Simulation summary

PBEsol gives a 3-atom Au cluster on CH3-terminated Si(111), with one CH3 per top-layer Si atom (putative global minimum, unreacted with the surface) (remark: the same calculation in r2SCAN+rVV10 missed its lab check; may include a change of the surface itself; an atom lies within the surface; includes the cost of raising sunken adatoms to the surface; the intact adatom is only metastable; rests on an intact structure that is metastable against reacting with the surface) a per-atom dissociation energy of the supported cluster into isolated adatoms of 0.45 eV and an E_(N−1) + E_1 − E_N (adsorbed clusters and isolated adatom) of 0.42 eV.

r2SCAN+rVV10 predicts that a 6-atom Bi cluster on bare MgO(100) (lowest form found, unreacted with the surface) (remark: this method missed its lab check) has a per-atom dissociation energy of the supported cluster into isolated adatoms of 1.71 eV, an E_(N−1) + E_1 − E_N (adsorbed clusters and isolated adatom) of 2.12 eV, an E_b/n relative to isolated gas-phase atoms (positive = bound) of 2.12 eV, a binding energy relative to separate adsorbed clusters of 4 and 2 atoms (positive if bound) of 1.15 eV and a binding energy relative to separate adsorbed clusters of 3 and 3 atoms (positive if bound) of 1.74 eV.

r2SCAN+rVV10 predicts that a 2-atom Mg cluster on Ru(0001), with a full layer of H in fcc hollows (lowest form found, unreacted with the surface) (remark: this method missed its lab check) has a per-atom dissociation energy of the supported cluster into isolated adatoms of 0.09 eV, an E_(N−1) + E_1 − E_N (adsorbed clusters and isolated adatom) of 0.18 eV, a formation energy per atom with respect to bulk metal of 0.09 eV and an E_b/n relative to isolated gas-phase atoms (positive = bound) of 1.72 eV.

r2SCAN+rVV10 gives a supported cluster of 6 tin atoms on bare β-Si3N4(0001) (putative global minimum, unreacted with the surface) (remark: this method missed its lab check; the surface is metastable, as it has a lower form) a per-atom dissociation energy of the supported cluster into isolated adatoms of 0.49 eV, an E_(N−1) + E_1 − E_N (adsorbed clusters and isolated adatom) of 0.82 eV, an E_b/n relative to isolated gas-phase atoms (positive = bound) of 4.49 eV, a binding energy relative to separate adsorbed clusters of 4 and 2 atoms (positive if bound) of 0.85 eV and a binding energy relative to separate adsorbed clusters of 3 and 3 atoms (positive if bound) of 0.48 eV.

r2SCAN+rVV10 predicts that Sb_6 on NH-terminated TiN(111), NH filling every site of the next N layer (putative global minimum, unreacted with the surface) (remark: this method missed its lab check; the intact adatom is only metastable; an idealized termination) has a per-atom dissociation energy of the supported cluster into isolated adatoms of 1.85 eV and an E_(N−1) + E_1 − E_N (adsorbed clusters and isolated adatom) of 1.95 eV.

PBEsol gives a 3-atom Ru cluster on the bare, p(2×2)-reconstructed Ge(100) surface with buckled dimers (putative global minimum, including any reaction with the surface) (remark: the same calculation in r2SCAN+rVV10 missed its lab check; an atom lies within the surface; the lowest form lies wholly beneath the top layer; it reacts with the surface, and a lower structure may well be missing) a per-atom dissociation energy of the supported cluster into isolated adatoms of -0.20 eV and a formation energy per atom with respect to bulk metal of 0.22 eV.

RPBE gives a 4-atom zinc nucleus on clean θ-TaN(0001) (Ta-terminated) (putative global minimum, unreacted with the surface) (remark: the same calculation in r2SCAN+rVV10 missed its lab check; a larger cell may hold a lower, longer shape) a per-atom dissociation energy of the supported cluster into isolated adatoms of -0.05 eV, an E_(N−1) + E_1 − E_N (adsorbed clusters and isolated adatom) of -0.07 eV, a formation energy per atom with respect to bulk metal of -0.61 eV, an E_b/n relative to isolated gas-phase atoms (positive = bound) of 1.35 eV and a binding energy relative to separate adsorbed clusters of 2 and 2 atoms (positive if bound) of 0.01 eV.

rev-vdW-DF2 predicts that a 2-atom Mg cluster on monolayer MoTe2 (lowest form found, unreacted with the surface) (remark: the same calculation in r2SCAN+rVV10 missed its lab check; a cluster changed between flat and heaped in this method) has a per-atom dissociation energy of the supported cluster into isolated adatoms of 0.13 eV, an E_(N−1) + E_1 − E_N (adsorbed clusters and isolated adatom) of 0.25 eV, a formation energy per atom with respect to bulk metal of 0.95 eV and an E_b/n relative to isolated gas-phase atoms (positive = bound) of 0.42 eV.